Calculated properties

Q: What does r²SCAN+rVV10 give for amorphous Zr0.51Al0.37La0.12O1.755 (remark: a learned potential made the glass)?
A: The constant-volume specific heat (harmonic approximation, 100 K) is 0.184 J g⁻¹ K⁻¹, the constant-volume specific heat (harmonic approximation, 150 K) is 0.292 J g⁻¹ K⁻¹, the constant-volume specific heat (harmonic approximation, 200 K) is 0.380 J g⁻¹ K⁻¹, the constant-volume specific heat (harmonic approximation, 250 K) is 0.446 J g⁻¹ K⁻¹, the constant-volume specific heat (harmonic approximation, 300 K) is 0.495 J g⁻¹ K⁻¹ and the constant-volume specific heat (harmonic approximation, 400 K) is 0.560 J g⁻¹ K⁻¹.

Task: estimate the DFT (r2SCAN) result for amorphous Zr0.62Ni0.38 (remark: a learned potential made the glass).
Answer: constant-volume specific heat (harmonic approximation, 100 K) 0.222 J g⁻¹ K⁻¹, constant-volume specific heat (harmonic approximation, 150 K) 0.267 J g⁻¹ K⁻¹, constant-volume specific heat (harmonic approximation, 200 K) 0.287 J g⁻¹ K⁻¹, constant-volume specific heat (harmonic approximation, 250 K) 0.297 J g⁻¹ K⁻¹, constant-volume specific heat (harmonic approximation, 300 K) 0.303 J g⁻¹ K⁻¹ and constant-volume specific heat (harmonic approximation, 400 K) 0.308 J g⁻¹ K⁻¹

Q: What does r²SCAN+rVV10 give for amorphous Hf0.42Ti0.24Si0.19Al0.15O1.925 (remark: a learned potential made the glass)?
A: The constant-volume specific heat (harmonic approximation, 500 K) is 0.495 J g⁻¹ K⁻¹ and the constant-volume specific heat (harmonic approximation, 600 K) is 0.517 J g⁻¹ K⁻¹.

Task: estimate the r²SCAN+rVV10 result for amorphous SiAlOxNy (Si:Al = 55:45, O:N = 62:38) (remark: a learned potential made the glass).
Answer: constant-volume specific heat (harmonic approximation, 500 K) 0.984 J g⁻¹ K⁻¹ and constant-volume specific heat (harmonic approximation, 600 K) 1.05 J g⁻¹ K⁻¹

Q: What does r²SCAN+rVV10 give for amorphous As0.35Sb0.31Te0.13Se0.21 (remark: a learned potential made the glass)?
A: The constant-volume specific heat (harmonic approximation, 500 K) is 0.253 J g⁻¹ K⁻¹ and the constant-volume specific heat (harmonic approximation, 600 K) is 0.254 J g⁻¹ K⁻¹.

Task: estimate the r²SCAN+rVV10 result for amorphous Ta0.57Al0.43O2.07 (remark: a learned potential made the glass).
Answer: constant-volume specific heat (harmonic approximation, 500 K) 0.446 J g⁻¹ K⁻¹ and constant-volume specific heat (harmonic approximation, 600 K) 0.466 J g⁻¹ K⁻¹

Task: estimate the r²SCAN+rVV10 result for amorphous Sb54Te46 (remark: a learned potential made the glass).
Answer: constant-volume specific heat (harmonic approximation, 500 K) 0.199 J g⁻¹ K⁻¹ and constant-volume specific heat (harmonic approximation, 600 K) 0.199 J g⁻¹ K⁻¹

Task: estimate the r²SCAN+rVV10 result for amorphous Ge0.25As0.1Se0.65 (remark: a learned potential made the glass).
Answer: constant-volume specific heat (harmonic approximation, 500 K) 0.317 J g⁻¹ K⁻¹ and constant-volume specific heat (harmonic approximation, 600 K) 0.319 J g⁻¹ K⁻¹